Relaxed structures from a DFT study of Ni on In's site at the P core of the 90° Shockley partial in InP (F-43m)

They can include metastable forms and reference structures, such as a clean host or a free molecule. Learned potentials proposed many of the starting structures, and made any amorphous part.

The defect in the dipole's cell (In287NiP288, net moment 3 μB), relaxed in r2SCAN:
576
Lattice="20.4103 -20.5032 0.021 22.9027 20.5032 -0.0398 0 0 16.707" pbc="T T T"
P 11.417 -10.673 0.022
P 21.14 -7.263 0.001
In 8.952 -6.378 0.015
P 37.687 -3.928 -0.005
P 8.855 -3.818 0.015
In 3.962 -2.986 0.005
In 18.94 -2.991 -0.003
P 19.358 -0.453 -0.007
In 8.183 0.421 0.044
P 36.881 2.936 -0.005
P 22.073 2.987 -0.011
In 17.377 3.905 -0.007
In 24.497 3.855 -0.015
P 17.436 6.447 0.004
P 24.6 6.413 -0.006
P 31.883 6.353 0.038
In 34.305 7.244 -0.007
In 19.831 7.283 -0.005
In 27.024 7.253 0
P 12.639 9.812 -0.02
P 19.837 9.833 0.003
P 27.053 9.818 -0.006
In 15.034 10.641 0.03
In 22.234 10.69 -0.01
In 29.472 10.676 0.007
P 22.18 13.249 -0.016
P 29.44 13.242 -0.015
In 17.38 14.028 -0.007
In 24.585 14.099 -0.022
In 19.631 17.49 -0.032
P 3.549 -0.443 0.056
In 31.86 3.77 0.108
P 14.995 13.184 0.084
In 14.555 0.608 0.185
In 33.071 -3.082 0.255
P 33.924 -0.623 0.892
In 12.034 0.608 1.489
P 35.996 -0.629 1.735
P 12.753 -3.725 1.935
P 31.808 -7.307 2.043
In 12.672 -6.309 2.032
In 29.643 -3.05 1.99
P 30.044 -0.496 1.99
In 25.406 0.426 1.972
In 40.852 0.445 2.038
P 11.424 3.05 2.017
In 6.754 3.904 2.033
In 9.064 7.297 2.029
In 23.221 17.506 2.049
P 22.852 20.055 2.043
P 17.628 -17.509 2.089
In 20.036 -16.649 2.093
P 19.914 -14.095 2.092
P 27.085 -14.057 2.068
In 15.029 -13.27 2.098
In 22.32 -13.239 2.09
P 15.038 -10.689 2.093
P 22.287 -10.684 2.087
P 29.446 -10.669 2.074
In 10.214 -9.774 2.115
In 17.465 -9.826 2.094
In 24.687 -9.816 2.085
In 31.843 -9.847 2.068
P 17.52 -7.257 2.099
P 24.723 -7.265 2.083
P 10.231 -7.184 2.102
In 19.95 -6.405 2.09
In 27.126 -6.415 2.073
P 27.235 -3.863 2.061
P 5.221 -3.822 2.105
P 20.119 -3.845 2.091
In 36.476 -3.146 2.083
In 22.558 -2.975 2.064
In 7.644 -2.927 2.14
In 15.28 -2.938 2.061
P 15.881 -0.439 2.119
P 22.952 -0.431 2.054
In 4.781 0.433 2.129
In 18.269 0.436 2.1
P 4.395 2.977 2.071
P 18.503 2.989 2.083
P 25.714 2.979 2.059
In 35.538 3.715 2.079
In 28.176 3.795 2.06
In 20.904 3.854 2.081
In 13.785 3.962 2.053
P 35.508 6.315 2.068
P 21.003 6.411 2.086
P 28.246 6.372 2.079
P 13.836 6.492 2.082
In 30.676 7.229 2.13
In 16.244 7.274 2.093
In 23.407 7.275 2.084
P 16.239 9.817 2.114
P 23.434 9.835 2.082
P 30.705 9.813 2.095
In 18.631 10.666 2.093
In 25.847 10.689 2.082
P 18.579 13.217 2.092
P 25.81 13.253 2.071
In 20.965 14.084 2.075
In 28.226 14.118 2.076
P 20.834 16.64 2.058
In 34.198 -6.522 2.21
P 33.032 2.883 2.248
P 7.241 -0.385 2.253
P 34.118 -3.984 2.37
In 32.342 0.41 2.634
P 12.326 -0.427 3.877
In 28.834 0.411 4.028
In 37.076 0.421 3.982
P 30.62 -4.05 4.127
In 26.11 -2.991 4.149
In 11.638 -2.9 4.093
P 26.444 -0.443 4.129
P 39.563 -0.438 4.053
P 14.922 2.991 4.125
P 36.849 2.967 4.147
P 7.882 3.107 4.143
In 39.287 3.834 4.129
In 10.268 3.959 4.117
P 10.256 6.494 4.12
P 24.435 16.643 4.143
In 19.617 17.522 4.128
P 21.231 -17.521 4.181
In 23.627 -16.656 4.182
P 16.277 -14.107 4.179
P 23.507 -14.105 4.179
In 18.697 -13.248 4.178
In 25.9 -13.244 4.172
P 11.421 -10.684 4.195
P 18.678 -10.688 4.177
P 25.854 -10.696 4.173
In 28.25 -9.86 4.167
In 13.835 -9.774 4.173
In 21.093 -9.831 4.175
P 21.143 -7.273 4.174
P 28.247 -7.324 4.17
P 13.863 -7.186 4.153
In 30.658 -6.57 4.169
In 16.315 -6.368 4.182
In 23.552 -6.404 4.168
In 9.029 -6.253 4.193
P 37.678 -3.9 4.191
P 16.44 -3.801 4.189
P 23.698 -3.849 4.165
P 9.065 -3.642 4.197
In 3.936 -2.998 4.184
In 18.916 -2.971 4.173
P 3.547 -0.452 4.175
P 19.353 -0.434 4.225
In 1.138 0.432 4.152
In 14.722 0.423 4.205
In 21.795 0.432 4.168
P 29.359 2.936 4.185
P 22.088 2.984 4.164
In 17.317 3.843 4.165
In 24.513 3.845 4.15
P 31.879 6.346 4.243
P 17.405 6.399 4.181
P 24.617 6.411 4.164
In 34.308 7.229 4.163
In 12.647 7.322 4.163
In 19.804 7.253 4.174
In 27.039 7.264 4.163
P 19.823 9.808 4.178
P 27.08 9.837 4.164
P 12.625 9.86 4.159
In 15.039 10.632 4.206
In 22.221 10.674 4.171
In 29.5 10.722 4.174
P 22.17 13.232 4.164
P 29.507 13.306 4.158
In 17.379 14.049 4.182
In 24.573 14.086 4.158
In 31.849 3.763 4.331
P 15.008 13.169 4.253
In 8.353 0.595 4.372
In 32.911 -3.128 4.474
P 32.25 -0.635 5.12
In 10.868 0.603 5.671
P 30.175 -0.633 5.95
P 36.122 -0.502 6.133
In 40.815 0.429 6.145
In 29.586 -3.128 6.236
In 25.363 0.451 6.248
P 11.432 3.052 6.179
In 28.135 3.84 6.248
In 13.819 3.891 6.221
P 13.825 6.444 6.239
In 9.064 7.29 6.222
P 25.803 13.233 6.243
In 20.961 14.093 6.247
In 28.216 14.095 6.24
P 20.818 16.652 6.223
In 23.21 17.516 6.225
P 22.851 20.069 6.192
P 17.601 -17.52 6.261
In 20.018 -16.662 6.266
P 19.903 -14.105 6.27
P 27.083 -14.063 6.273
In 15.071 -13.227 6.268
In 22.31 -13.249 6.268
P 15.054 -10.658 6.257
P 22.278 -10.693 6.267
P 29.446 -10.672 6.26
In 31.847 -9.856 6.286
In 10.217 -9.776 6.281
In 17.48 -9.816 6.264
In 24.677 -9.827 6.26
P 17.532 -7.255 6.257
P 24.708 -7.276 6.262
P 31.831 -7.319 6.292
P 10.232 -7.186 6.278
In 19.959 -6.406 6.261
In 27.113 -6.449 6.263
In 12.673 -6.309 6.264
P 5.203 -3.851 6.262
P 27.192 -3.897 6.261
P 20.113 -3.849 6.256
P 12.747 -3.72 6.271
In 36.489 -3.052 6.273
In 22.543 -2.981 6.258
In 7.616 -2.94 6.263
In 15.258 -2.919 6.302
P 7.017 -0.442 6.315
P 22.948 -0.44 6.261
In 4.638 0.432 6.29
In 18.131 0.435 6.307
P 4.387 2.985 6.255
P 18.485 2.98 6.255
P 25.691 2.997 6.255
In 20.898 3.838 6.251
In 35.636 3.837 6.278
In 6.757 3.895 6.259
P 21 6.399 6.259
P 28.234 6.404 6.264
P 35.557 6.4 6.254
In 16.226 7.262 6.269
In 23.408 7.259 6.253
In 30.664 7.257 6.307
P 16.23 9.809 6.295
P 23.433 9.821 6.256
P 30.701 9.833 6.27
In 18.626 10.654 6.264
In 25.847 10.669 6.254
P 18.58 13.205 6.263
In 34.224 -6.52 6.365
P 15.661 -0.378 6.418
P 33.218 2.935 6.431
P 34.17 -3.978 6.482
In 33.837 0.455 6.82
P 10.575 -0.444 8.049
In 29.138 0.416 8.208
In 37.356 0.399 8.169
In 25.894 -13.198 8.348
P 25.872 -10.653 8.35
In 28.275 -9.81 8.346
P 13.896 -7.232 8.33
P 16.493 -3.842 8.35
In 11.277 -2.921 8.263
P 19.361 -0.453 8.349
P 39.746 -0.456 8.279
P 26.645 -0.438 8.263
In 1.114 0.426 8.35
In 21.775 0.435 8.337
P 36.877 2.933 8.347
P 7.935 2.988 8.325
P 22.075 2.985 8.345
P 29.394 2.963 8.317
P 14.99 3.121 8.334
In 39.29 3.849 8.324
In 10.291 3.911 8.279
In 17.377 3.906 8.345
In 24.499 3.853 8.347
P 10.253 6.452 8.303
In 34.306 7.244 8.347
In 12.648 7.283 8.332
In 19.831 7.283 8.347
In 22.234 10.69 8.342
P 22.178 13.249 8.335
P 29.441 13.241 8.338
In 17.377 14.03 8.35
In 24.584 14.098 8.33
P 24.451 16.656 8.311
In 19.62 17.489 8.323
P 21.222 -17.524 8.355
In 23.616 -16.656 8.361
P 16.28 -14.094 8.361
P 23.512 -14.099 8.357
In 18.7 -13.239 8.36
P 11.418 -10.673 8.375
P 18.675 -10.677 8.358
In 13.843 -9.805 8.353
In 21.091 -9.823 8.356
P 21.139 -7.263 8.355
P 28.299 -7.261 8.355
In 8.952 -6.378 8.369
In 16.338 -6.399 8.351
In 23.552 -6.4 8.355
In 30.698 -6.415 8.379
P 30.759 -3.853 8.395
P 37.67 -3.926 8.359
P 8.856 -3.818 8.368
P 23.706 -3.84 8.351
In 3.96 -2.986 8.357
In 18.947 -2.991 8.357
In 26.12 -2.968 8.356
P 3.547 -0.444 8.41
In 8.183 0.42 8.395
P 17.435 6.449 8.355
P 24.601 6.411 8.35
P 31.883 6.354 8.393
In 27.026 7.247 8.361
P 12.63 9.824 8.351
P 19.836 9.834 8.354
P 27.055 9.813 8.35
In 15.031 10.64 8.386
In 29.472 10.675 8.361
P 14.989 13.186 8.444
In 14.555 0.61 8.538
In 31.868 3.771 8.469
In 33.167 -3.089 8.649
P 33.927 -0.614 9.254
In 12.035 0.608 9.838
P 36 -0.632 10.092
P 12.753 -3.725 10.287
P 17.627 -17.51 10.441
In 20.036 -16.649 10.446
P 19.914 -14.096 10.445
P 27.085 -14.058 10.422
In 22.319 -13.239 10.444
P 15.038 -10.689 10.447
P 22.286 -10.685 10.441
P 29.445 -10.671 10.431
In 17.465 -9.826 10.449
In 24.686 -9.818 10.443
P 24.72 -7.267 10.44
In 19.951 -6.405 10.447
In 27.123 -6.417 10.446
In 12.672 -6.308 10.386
P 27.236 -3.866 10.442
In 15.28 -2.938 10.413
P 30.054 -0.516 10.373
P 22.956 -0.432 10.417
In 25.41 0.425 10.364
In 40.851 0.445 10.391
P 4.395 2.977 10.424
P 18.503 2.989 10.435
P 25.715 2.977 10.423
P 11.424 3.05 10.369
In 35.538 3.715 10.434
In 28.178 3.786 10.448
In 6.755 3.903 10.386
In 20.903 3.854 10.436
In 13.785 3.962 10.405
P 35.509 6.315 10.422
P 21.002 6.411 10.438
P 28.248 6.364 10.443
P 13.835 6.492 10.435
In 9.064 7.296 10.384
In 16.244 7.274 10.446
In 23.407 7.275 10.438
P 23.434 9.835 10.434
P 30.705 9.812 10.449
In 18.631 10.666 10.445
In 25.847 10.689 10.435
P 18.578 13.218 10.445
P 25.81 13.253 10.423
In 20.965 14.084 10.428
In 28.225 14.118 10.429
P 20.832 16.64 10.408
In 23.22 17.506 10.4
P 22.851 20.055 10.396
In 15.029 -13.27 10.452
In 10.213 -9.775 10.469
In 31.84 -9.846 10.458
P 17.521 -7.257 10.453
P 31.808 -7.306 10.482
P 10.231 -7.185 10.455
P 5.221 -3.822 10.457
P 20.122 -3.845 10.457
In 29.649 -3.069 10.548
In 36.476 -3.15 10.467
In 22.561 -2.976 10.452
In 7.644 -2.928 10.492
P 15.882 -0.439 10.471
In 4.781 0.433 10.482
In 18.269 0.436 10.456
In 30.676 7.226 10.488
P 16.239 9.817 10.467
In 34.203 -6.524 10.579
P 7.241 -0.385 10.605
P 33.034 2.878 10.605
P 34.121 -3.993 10.788
In 32.349 0.405 11.018
P 12.321 -0.427 12.229
In 37.078 0.423 12.341
In 11.636 -2.9 12.445
P 39.566 -0.438 12.407
P 21.231 -17.521 12.534
In 23.627 -16.656 12.535
P 16.278 -14.107 12.533
P 23.508 -14.105 12.532
In 18.697 -13.248 12.532
In 25.901 -13.243 12.526
P 11.421 -10.685 12.548
P 18.679 -10.688 12.531
P 25.857 -10.696 12.528
In 28.252 -9.854 12.523
In 13.834 -9.774 12.526
In 21.094 -9.831 12.531
P 21.143 -7.273 12.529
P 28.245 -7.324 12.533
P 13.863 -7.187 12.506
In 16.314 -6.368 12.536
In 23.551 -6.403 12.531
In 9.028 -6.253 12.546
P 23.733 -3.852 12.538
P 16.436 -3.801 12.543
P 9.063 -3.643 12.55
In 3.937 -2.998 12.536
In 18.91 -2.97 12.531
P 3.549 -0.452 12.529
P 26.462 -0.468 12.495
In 28.871 0.347 12.464
In 1.138 0.432 12.505
In 21.795 0.433 12.529
P 14.922 2.988 12.475
P 22.086 2.985 12.519
P 36.851 2.969 12.501
P 7.883 3.106 12.496
In 17.316 3.843 12.517
In 24.511 3.846 12.513
In 39.288 3.835 12.482
In 10.268 3.958 12.469
P 17.406 6.398 12.533
P 24.615 6.412 12.519
P 10.256 6.493 12.474
In 34.308 7.228 12.518
In 12.649 7.314 12.522
In 19.804 7.253 12.526
In 27.038 7.266 12.521
P 12.632 9.849 12.529
P 19.825 9.808 12.529
P 27.079 9.839 12.518
In 22.221 10.675 12.523
In 29.5 10.722 12.528
P 22.171 13.233 12.515
P 29.507 13.306 12.511
In 17.382 14.046 12.541
In 24.574 14.087 12.509
P 24.436 16.645 12.493
In 19.628 17.524 12.484
In 30.621 -6.457 12.572
P 37.694 -3.902 12.557
In 26.175 -3.03 12.59
P 19.352 -0.434 12.58
In 14.72 0.422 12.556
P 29.371 2.897 12.559
P 31.88 6.341 12.598
In 15.043 10.629 12.564
P 15.015 13.163 12.616
In 8.352 0.595 12.724
In 31.851 3.757 12.693
P 30.494 -3.942 12.775
In 32.851 -3.13 12.879
P 32.261 -0.631 13.483
In 10.869 0.602 14.028
P 30.194 -0.862 14.311
P 36.128 -0.498 14.491
In 40.817 0.43 14.499
P 11.431 3.051 14.533
P 22.853 20.07 14.546
P 17.603 -17.519 14.615
In 20.019 -16.662 14.62
P 19.904 -14.105 14.623
P 27.085 -14.062 14.627
In 15.073 -13.225 14.622
In 22.312 -13.248 14.622
P 15.054 -10.657 14.61
P 22.281 -10.692 14.621
P 29.448 -10.672 14.613
In 10.216 -9.777 14.635
In 17.481 -9.815 14.617
In 24.681 -9.824 14.613
In 31.842 -9.839 14.639
P 17.531 -7.254 14.61
P 24.712 -7.276 14.617
P 31.824 -7.308 14.644
P 10.232 -7.187 14.632
In 19.958 -6.405 14.615
In 27.107 -6.409 14.616
In 12.671 -6.31 14.618
P 27.431 -3.897 14.621
P 5.203 -3.85 14.615
P 20.115 -3.849 14.609
P 12.743 -3.721 14.624
In 22.548 -2.986 14.611
Ni 29.511 -3.013 14.602
In 36.489 -3.049 14.629
In 7.617 -2.941 14.617
P 22.952 -0.443 14.614
In 4.64 0.433 14.643
In 25.374 0.44 14.604
P 4.387 2.985 14.609
P 18.482 2.981 14.609
P 25.695 2.991 14.608
In 20.894 3.841 14.604
In 28.142 3.834 14.605
In 35.64 3.84 14.633
In 6.758 3.896 14.613
In 13.821 3.883 14.574
P 13.83 6.433 14.593
P 20.998 6.401 14.612
P 28.235 6.4 14.617
P 35.559 6.402 14.608
In 9.065 7.292 14.576
In 16.228 7.259 14.623
In 23.406 7.262 14.606
P 16.236 9.804 14.649
P 23.432 9.824 14.609
P 30.7 9.833 14.623
In 18.63 10.652 14.618
In 25.845 10.674 14.606
P 18.587 13.202 14.618
P 25.802 13.237 14.596
In 20.966 14.093 14.6
In 28.216 14.097 14.593
P 20.829 16.652 14.577
In 23.217 17.518 14.579
In 34.216 -6.513 14.719
In 15.252 -2.919 14.655
P 7.02 -0.442 14.669
In 18.128 0.436 14.659
In 30.663 7.256 14.66
P 34.179 -3.977 14.844
P 15.658 -0.378 14.77
P 33.227 2.94 14.787
In 33.839 0.457 15.175
P 10.575 -0.445 16.406
P 30.657 -3.736 16.471
In 29.177 0.363 16.461
In 37.36 0.402 16.523
In 26.176 -3.001 16.624
In 11.277 -2.922 16.618
P 26.659 -0.453 16.61
P 39.749 -0.455 16.634
In 10.291 3.911 16.633
P 21.223 -17.523 16.709
In 23.617 -16.655 16.715
P 16.282 -14.093 16.715
P 23.514 -14.098 16.71
In 18.701 -13.238 16.714
In 25.896 -13.195 16.7
P 18.677 -10.677 16.711
P 25.878 -10.65 16.703
In 13.843 -9.805 16.706
In 21.093 -9.822 16.708
In 28.28 -9.799 16.697
P 28.304 -7.255 16.698
P 13.895 -7.232 16.683
In 16.337 -6.399 16.704
In 23.552 -6.398 16.701
In 30.669 -6.303 16.675
P 16.488 -3.842 16.701
P 23.735 -3.842 16.688
In 1.115 0.427 16.704
In 21.772 0.437 16.682
P 29.4 2.932 16.657
P 7.935 2.988 16.679
P 14.989 3.119 16.69
In 39.292 3.851 16.679
P 10.254 6.451 16.656
In 12.651 7.274 16.68
P 24.454 16.657 16.667
